crystal  space group  case  observed  theory  remark  result
Sn2GeSi9  P3m1  V_{Si}^{0} (site 3 of 9), 48-atom cell, μi = μi(pure element)  -  DFT-HSE06  doubtful: it includes the strain energy of another functional's geometry  E_f 2.5 eV
(100)-oriented intermetallic Sr2Pt2In surface  C2/c  film 5.0 angstroms in thickness  -  DFT-r2SCAN  doubtful  N(E) within ~0.2 eV of EF 0.565 states/eV per atom
PtGeSb  P21/c  -  -  DFT-HSE06  doubtful: it includes the strain energy of another functional's geometry  formation energy -0.6 eV per atom
MoAl4  Cm  Cd substituting for Mo (10-fold site), 1 in 6  -  DFT-r2SCAN  -  N(E) within ~0.4 eV of EF 0.282 states/eV per atom
CaCo2BP  I4mm  (100) surface, 7.2 Å film  -  rVV10  doubtful: it includes the strain energy of another functional's geometry  γ_surf 1.9 J/m2
intermetallic VNiGa  P-6m2  -  -  DFT-PBEsol  -  formation energy -0.3 eV per atom
intermetallic TiPtAu7  Imm2  -  -  DFT-PBEsol  -  formation energy -0.1 eV per atom
(100)-oriented ordered AlP0.4Sb0.6 surface  I-4m2  film 8.3 angstroms in thickness  -  DFT-r2SCAN  -  ⟨dNN⟩ 2.472 angstrom; slab thickness d between the centres of the outermost atoms 7.261 angstrom; smallest interatomic separation 2.341 angstrom
EuPtSi (europium platinum silicide)  P213  Eu_{Pt}^{0}, supercell size: 24 atoms  -  DFT-r2SCAN  -  N(E) within ~0.4 eV of EF 1.685 states/eV per atom; spin polarization around the Fermi energy 81.85 %; net μ_spin per cell 63.56 Bohr magnetons; largest atomic spin magnetic moment 6.915 Bohr magnetons
intermetallic LaPdGa5  P4/mmm  Sr_{La}, 1 of 4 replaced  -  MACE-MPA-0 (machine-learned potential)  -  substitution energy 1.2 eV
Ag6SnSb  P4/mmm  Cd substituting for Sn, 1 in 4  -  DFT-PBEsol  doubtful  N(E) within ~0.4 eV of EF 0.296 states/eV per atom
Ag5Cu4  R3  Cd substituting for Ag (site 1 of 3), 1 in 20  -  DFT-PBEsol  -  N(E) within ~0.4 eV of EF 0.283 states/eV per atom
Y2ZnO4 (yttrium zinc oxide)  C2/m  -  -  DD-RSH-CAM  -  calculated largest energy gap near the Fermi level 6.128 eV; calculated ε(lowest unoccupied) − ε(highest occupied) 6.128 eV
TaCl3Br  Immm  Se_{Br}, 1 of 8 replaced  -  r2SCAN+D3(BJ)  -  net μ_spin per cell 1 Bohr magnetons; largest atomic spin magnetic moment 0.291 Bohr magnetons
CuSiO3  Pmma  C substituting for O (2-fold site), 1 in 24  -  rVV10  not the ground state  net μ_spin per cell 7.918 Bohr magnetons; largest atomic spin magnetic moment 0.657 Bohr magnetons
(100)-oriented ordered Sn0.25Ge0.75 surface  C2  hydrogen-terminated film, 4.2 Å thick  -  DFT (LDA)  -  calculated bandgap 1.7 eV
ScTa3Nb5  Imm2  -  -  DFT-PBEsol  -  formation energy 0.1 eV per atom
InBiTe2  R3m  (11-20) surface, 6.6 Å film  -  DFT-PBEsol  -  γ_surf 0.4 J/m2
tritin tetraoxide  P21/c  atomically thin sheet, 1 monolayer  -  r2SCAN+rVV10  -  ionization potential 5.6 eV
Fe2Pt3Al  Cmmm  -  -  rVV10+SOC  -  N(E) within ~0.4 eV of EF 0.719 states/eV per atom; largest atomic spin magnetic moment 2.854 Bohr magnetons; highest atom-resolved orbital moment mL in absolute value 0.056 Bohr magnetons
Nb3TeI7  P3m1  atomically thin sheet, number of layers: 2  -  rev-vdW-DF2  doubtful  electron affinity (EA) 4.2 eV
TiTa4Nb5  P4/mmm  -  -  r2SCAN+SOC  doubtful: it includes the strain energy of another functional's geometry  formation energy 0.0 eV per atom
CoGeTe  Pbca  (001) surface, 16.5 Å film  bulk CoGeTe (orthorhombic, Pbca): band gap = 0.6 eV (approximate)  DFT-HSE06  -  calculated bandgap 0.8 eV
LaFeRuGe2  I-4m2  neutral C interstitial, 25-atom cell  -  DFT-PBEsol  -  N(E) within ~0.4 eV of EF 0.661 states/eV per atom
intermetallic Ti4Mn16AlGa3  P-43m  -  -  vdW-DF2  -  net magnetic moment μ 0.0 μB per atom
Hf6NO  P-31c  -  -  DFT-PBEsol  -  incompressibility 160 GPa
intermetallic SrAu2Sn2  P4/nmm  -  -  PET-OMat-S (machine-learned potential)  -  volume 26 Å3/atom
intermetallic Nb3Ru4In  R-3m  -  -  DFT-HSE06  -  N(E) within ~0.4 eV of EF 0.800 states/eV per atom
BaMgBiF  P4/nmm  (100) surface, 7.0 Å film  -  DFT-HSE06  -  ⟨dNN⟩ 2.698 angstrom; slab thickness d between the centres of the outermost atoms 5.108 angstrom; smallest interatomic separation 2.498 angstrom
Zr3NbAl2C2 (zirconium niobium aluminum carbide)  P3m1  (11-20) slab, film 4.8 angstroms in thickness  -  DFT-PBEsol  -  electron work function 3.6 eV
Sb12Se2Te21  P1  distant dopant pair  -  vdW-DF-C09  doubtful: it includes the strain energy of another functional's geometry  defect pairing energy (negative when pairing is favourable) -0.657 eV
CsK3Ta3BiO12  R-3m  -  -  DFT-PBEsol  doubtful: the cell and its end members may not have kept one structure  ΔH_mix relative to K4Ta3BiO12 (Im-3m) and Cs4Ta3BiO12 (Im-3m) 4.319 meV per atom